Simulation summary

With TASK on r2SCAN geometries, we obtain for the R3m phase of InGaZnO4 with hydrogen impurities occupying 1% of the oxygen lattice sites (4.9×10²⁰ per cm³) (crystal with Ga and Zn in separate layers, periodic array of neutral dopants, site beside 1 Ga and 3 Zn, at the undoped r2SCAN lattice, no spin-orbit coupling) (remark: not checked against measurements) an EF − EC (undoped host with the same number of electrons in jellium) of 0.718 eV.

Calculations on the (Ti(Si)–O(C)) defect complex in 4H-SiC (4H polytype, charge -1, spin 1/2, on the hexagonal site of C and the quasi-cubic site of Si, about Cs symmetry, nucleus: Si with 3 C at 1.88 to 1.93 Å and 1 Ti at 2.61 Å, 2.61 Å from the atom with the most spin) with HSE (remark: the isotropic part lacks core polarization) yield a weakest principal silicon-29 hyperfine coupling of 69.2 MHz, a middle principal silicon-29 HFC value by magnitude of 69.9 MHz and a largest-magnitude principal component of A(²⁹Si) of 84.3 MHz.

Calculations on an O vacancy near the interface of amorphous Al2O3 on monolayer WSe2 (2.1 Å into the amorphous Al2O3 from interface 1, at a site bonded to 3 Al) with HISS (remark: one site in one model; a metastable level in HSE06; the same calculation in HSE06 missed its lab check) yield an ε(+1/0) − E_VBM (monolayer WSe2) of 1.49 eV.

With r2SCAN+rVV10//rev-vdW-DF2, we obtain for N2O* dissociation into NO* + N* on the Ir(111) surface at an acac coverage of 3.1 nm⁻² (1.61 nm² cell, acac: acetylacetonate) (remark: not checked against measurements; an adsorbed state may be short-lived; the layer rearranges into a lower form than its reference; the layer has a lower arrangement that the search missed; the search may have missed a lower arrangement of the layer) a reaction energy for separately adsorbed reactants and products of -0.73 eV.

With RPBE on r2SCAN geometries, we obtain for the Pd(Si) defect in orthorhombic titanium silicide (TiSi) (Pnma) (rich limits set by the pure elements or spontaneous vacancies, ignoring other compounds) (remark: not checked against measurements) a heat of solution of bulk palladium at the Ti-rich limit of -0.44 eV and a heat of solution of bulk palladium at the Si-rich limit of 1.04 eV.

Calculations on WF6 adsorbed on bare GaSb(110) (coverage 0.63 per nm², intact) with r2SCAN+rVV10 (remark: the gap nearly closes, so it's sensitive to the cell and method) yield a net Bader charge of the adsorbate of -0.26 e and an adsorbate-induced shift of the vacuum level of 0.10 eV.

Calculations on a Cl atom (in Cl2OW; bonded to W) of reacted WOCl4 (split into Cl2OW (on Al and O) and 2 × Cl (on Al)) on bare α-Al2O3(0001) (coverage 0.73 per nm²) with r2SCAN ΔSCF on r2SCAN+rVV10 geometries (remark: its lab check passed, but had no case like this; other products may be lower; less sure, as electrons probably drifted into a level that the hole pulls down) yield a BE(Cl 2p3/2) relative to E_vac of the surface prior to adsorption (single-line experimental calibration) of 204.35 eV.

Calculations on an In atom (bonded to 5 O at 2.05 to 2.26 Å) in amorphous In2O3 (defect-free, quenched sample 5) with r²SCAN (remark: such values missed their lab check, which had only other elements; a learned potential made the glass) yield a C_Q(¹¹⁵In) of 209 MHz and an EFG asymmetry parameter η of 0.79.

Calculations on a Zn atom (bonded to 4 O at 1.90 to 2.12 Å) in amorphous 1:3:6 indium-gallium-zinc oxide (defect-free, quenched sample 7) with r²SCAN (remark: such values missed their lab check; a learned potential made the glass; the sign means little, as η is near 1) yield a zinc-67 quadrupolar coupling C_Q of -23.5 MHz and an EFG asymmetry parameter η of 0.93.

With RPBE//rev-vdW-DF2, we obtain for SiH3CH3(a) → SiH2CH3(a) + H(a) on Si-terminated t-MoSi2(112) predosed to a coverage of 5.6 I atoms/nm² (1.24 nm² cell) (remark: the surface itself rearranges; the barrier may be far too high, as the path may not begin at the reactant's lowest pose; the layer rearranges into a higher form than its reference, and a lower one may exist; the search may have missed a lower arrangement of the layer; the reactant is unbound in this method, so this means little) a forward barrier Ea,fwd, referenced to the adsorbed reactant of 1.83 eV.

Calculations on the etch step (*Ge)(*GeF)2GeF + NH3(g) → (*Ge)(*GeF)2Ge(NH2) + HF(g) (NH3 replacing F) on Ge(110) with one F bonded to every outermost Ge atom (1.36 nm² cell) with transition-state theory on ωB97M-V//r2SCAN+rVV10 (remark: r2SCAN+rVV10 missed its lab check on barriers; the products lie above the transition state) yield a log10 of the pseudo-first-order rate constant in s⁻¹ per free site, from the gas at 1 Torr and 250 °C of 3.9, a log10 of the pseudo-first-order rate constant in s⁻¹ per free site, from the gas at 1 Torr and 600 °C of 3.0, a log10 of the first-order rate constant in s⁻¹ for reaction of the adsorbed reactant at 25 °C of 2.4, a log10 of the first-order rate constant in s⁻¹ for reaction of the adsorbed reactant at 250 °C of 6.4 and a log10 of the first-order rate constant in s⁻¹ for reaction of the adsorbed reactant at 600 °C of 8.6.

With detailed balance with unit sticking on r2SCAN+rVV10//rev-vdW-DF2, we obtain for Al(CH3CH(CH2)CH3)2Cp adsorbed on Al-terminated Ni2Al3(10-11) (remark: the same calculation in rev-vdW-DF2 missed its lab check on binding energies; an adsorbate's ring lies on the surface, and has nearly left its metal) a desorption rate constant at 200 °C, log10(k/s⁻¹) of -3.2, a desorption rate constant at 300 °C, log10(k/s⁻¹) of 0.8 and a desorption rate constant at 400 °C, log10(k/s⁻¹) of 3.6.

Calculations on gaseous GaCl(OMe) (name: chloro(methoxo)gallium) with binary-encounter-Bethe (BEB) theory on Hartree-Fock orbitals with an ωB97M-V threshold (remark: this method missed its lab check) yield a total electron ionization (EI) cross-section maximum of 10.1 Å².

With r²SCAN, we obtain for the (Sr(Hf)–Si(Hf)) defect complex in monoclinic HfO2 (in its lowest form at each charge) (remark: not checked against measurements) a V_rel (q = -2, EF = VBM) of 15.5 Å3, a relaxation volume for q = -2, EF at the CBM of 13.7 Å3, a strain derivative of the defect formation energy, dE_f/dε, for biaxial tension in the (001) plane, q = -2, EF at the VBM of -213 meV/% and a dE_f/dε (uniaxial stress ∥ [100], tensile ε > 0, q = -2, EF = E_VBM) of -222 meV/%.

With B3LYP-D4/C-PCM, we obtain for Si–Ge bond cleavage in SiH(GeH3)(SiH3)-GeH3 (a cluster model of SiGe) by OH⁻ in aqueous solution (3 further explicit waters, etchant at 1 mol/L, associative path) (remark: this method missed its lab check; ωB97M-V's barriers for Ge and SiGe are far above those from measured etch rates) a Gibbs free energy increase at 25 °C between the two points that define the ωB97M-V barrier of 63.8 kJ mol⁻¹.

With harmonic transition-state theory on rev-vdW-DF2, we obtain for MoOBr3* → MoBr3* + O* on the Si-terminated Mo5Si3(110) surface (remark: this method missed its lab check on barriers) a log10(kf/s⁻¹) at 200 °C of 10.3, a log10(kf/s⁻¹) at 300 °C of 10.8, a log10(kf/s⁻¹) at 400 °C of 11.1 and a log₁₀(k_−1/s⁻¹), reverse step, per site with θ = 1 for each reacting adsorbate, T = 300 °C of -0.3.

With HSE, we obtain for F on O's site next to interstitial H in alpha-quartz GeO2 (P3121) (charge +1, spin 1/2, about C1 symmetry, nucleus: O with 2 Ge at 1.75 to 1.76 Å, 1.76 Å from the atom with the most spin) (remark: this charge is never the stable one) a p-projected spin magnetization within the atom's PAW sphere of 0.093 electrons.

Calculations on Na_i at the core of the undissociated 60° dislocation in cubic Si (Fd-3m) (Burgers vector 1/2⟨110⟩, line along ⟨110⟩, glide plane (111), core structure: glide set, with a 5/7 ring and its core atoms paired along the line, one defect per 15.4 Å of line) with r²SCAN (remark: this method missed its lab check; the clean dislocation would itself be charged) yield a binding energy to the dislocation in charge state +1 (positive = attractive) of 1.96 eV.

With rev-vdW-DF2, we obtain for the band of the bend of CH bonded to two C and Ru (mixed with the C-C stretch of CH bonded to two C and Ru; the 3rd highest in wavenumber of 4 such; 2 modes per cell) at the reacting site after the step N-H* + RuCp2 → N-Ru(C5H5)* + CpH on (0001) surface of β-Si3N4 bearing 6.0 NH2 and 6.0 NH per square nanometer (1.5 nm² cell) (remark: not checked against measurements; the product may have lower forms) an IR band intensity per simulation cell (electric field along the surface normal) of 4.6 km/mol.

Calculations on an O atom (bonded to 2 Ga and 1 Zn; 3.03 Å from the defect) at an O vacancy (charge 0; the missing O was bonded to 2 Ga and 2 Zn; nearest metals Zn at 1.6 Å, Zn at 1.6 Å, Ga at 1.9 Å, Ga at 2.5 Å and Ga at 3.5 Å) in amorphous GaZnO_x (Ga/Zn = 2/1) with r²SCAN (remark: not checked against measurements; a learned potential made the glass; with the core hole its sign may differ) yield an initial-state chemical shift of the O 1s binding energy from its mean in the defect-free film of 0.54 eV and an initial-state ΔBE(O 1s) vs. the same atom without the defect of 0.12 eV.

Calculations on Al on La's site next to Y on La's site in hexagonal La2O3 (P-3m1) (charge +1, spin 1/2, about C1 symmetry, nucleus: La with 7 O at 2.37 to 2.87 Å, 2.58 Å from the atom with the most spin) with HSE (remark: a lower, rearranged state exists; the isotropic part lacks core polarization) yield a ¹³⁹La Fermi contact hyperfine coupling of -17.1 MHz and an axial component T of the ¹³⁹La A-tensor (A∥ = a_iso + 2T) of -1.51 MHz.

With HSE, we obtain for the Mo(Zn) defect in wurtzite ZnO (P6_3mc) (net spin 1 μB at charge +3 and 2 μB at charge +2) (remark: from an extrapolated curve; such barriers missed their lab check, and real ones can be far lower) a classical electron capture barrier at charge +3 from the configuration coordinate diagram of 0.03 eV and a classical h⁺ capture barrier (CCD curve crossing, q_initial = +2) of 0.00 eV.

Calculations on P6_3mc ZnO with a substitutional P_Zn concentration of 5.9×10²⁰ cm⁻³ (1.39% of Zn sites) (periodic array of neutral dopants, at the undoped r2SCAN lattice, site symmetry 3m) with r²SCAN (remark: the same calculation in HSE06 missed its lab check) yield a spin-orbit correction to the optical effective mass m*_opt in a rigid-band model of the pristine host at equal electron density of 0.0 %.

With r2SCAN on HSE06 geometries, we obtain for the (N(O)–Hf(Si)) defect complex in quartz (SiO2) (P3_221) (charge +2, spin 1/2, about C1 symmetry, nucleus: O with 1 Si at 1.63 Å and 1 Hf at 1.91 Å, 2.74 Å from the atom with the most spin) a ¹⁷O NQCC of -2.85 MHz and a N↑ − N↓ in the atom's Voronoi cell of 0.024 electrons.